Computed values

Formula, Symmetry, System, Theory, Remark, Result
clean C54-TiSi2(001), -, "Cl atom (bonded to Ti of the surface; one of 3 alike) of reacted InCl3 (split into In (on Si) and 3 × Cl (on Ti)), surface coverage 0.64 nm⁻²", PBEsol ΔSCF on r²SCAN+rVV10 geometries, "its lab check passed, but had no case like this; the thin slab distorts; the surface is metastable, as it has a lower form; other products may be lower", "core-level Cl 2p3/2 binding energy (from the Fermi level, calibrated to one measured line) 198.41 eV"
monoclinic zirconium oxide, P2_1/c, "O vacancy adjacent to Al at the Zr position (V_O–Al_Zr), charge +2, spin 1/2, on the O site with 3 Zr at a mean 2.09 Å, about C1 symmetry, nucleus: Al with 5 O at 1.85 to 1.91 Å, part of the defect, 1.86 Å from the atom with the most spin", HSE06 hybrid DFT, the isotropic part lacks core polarization, principal ²⁷Al hyperfine value (smallest in size) -26.4 MHz; principal ²⁷Al hyperfine value (middle in size) -29.9 MHz; principal ²⁷Al hyperfine value (largest in size) -30.6 MHz
amorphous SiO2 with 4.1 OH per nm², -, "band of the Si-O stretch of OH bonded to Si (the higher in wavenumber of 2 such; one mode per cell) at the reacting site before the step O-H* + O-HfI3* → (O)2HfI2* + HI (earlier: HfI4 binds at O-H and loses I as HI), 1.5 nm² cell", DFT (PBEsol), "one small patch, and a learned potential made the glass", mean length of the stretching bonds 1.599 Å
Re adatom on Pd(111), -, -, transition-state theory on RPBE with PBEsol's prefactor, "the same calculation in r2SCAN+rVV10 missed its lab check on barriers; functionals disagree on its spin; the slab's magnetism may be an artefact; the prefactor is assumed, and may be tenfold off", rate per path of exchange with a surface atom (25 °C) 30000 s⁻¹; rate per path of exchange with a surface atom (100 °C) 1.3e+06 s⁻¹; rate per path of exchange with a surface atom (250 °C) 9e+07 s⁻¹; rate per path of exchange with a surface atom (400 °C) 9.5e+08 s⁻¹